Computed values

Within DFT (r2SCAN), La2Cu2I (P-6m2) (on the lattice of La2Ni2I) is found to have a density of states within about 0.2 eV of the Fermi level of 0.645 states/eV per atom, a Drude plasma energy (mean over directions) of 2.590 eV, a Drude plasma energy (in the basal plane) of 3.054 eV, a resistivity times mean free path, ρλ (mean over directions) of 24.17 10⁻¹⁶ Ω m² and a resistivity times mean free path, ρλ (in the basal plane) of 17.93 10⁻¹⁶ Ω m².

Ba2IrNi (R3m) was studied in vdW-DF2, where its density of states within about 0.2 eV of the Fermi level equals 1.175 states/eV per atom, its mean Fermi velocity equals 1.828 10⁵ m/s and its largest spin moment on one atom equals 0.000 μB.

YGaO3 (Pcca) was studied in r²SCAN+D3(BJ)-ATM, where its static dielectric constant equals 20.0.

Pb2RuNaO6 (R3) was studied in DFT (PBEsol), where its density of states within about 0.2 eV of the Fermi level equals 0.320 states/eV per atom, its spin polarisation near the Fermi level equals 38.95 %, its shear modulus (Hill average) equals 31.13 GPa, its Young's modulus (Hill average) equals 81.44 GPa, its elastic constant C11 equals 145.9 GPa and its elastic constant C12 equals 75.28 GPa.